Task: estimate the rev-vdW-DF2 result for Al(CH3)3F adsorbed on Pt(111) (remark: a bond is so stretched that an adsorbate may be little more than its pieces).
Answer: shortest bond from adsorbate Al to surface Pt 2.43 Å, shortest bond from adsorbate C to surface Pt 2.13 Å and Al-F bond length within the adsorbate 1.67 Å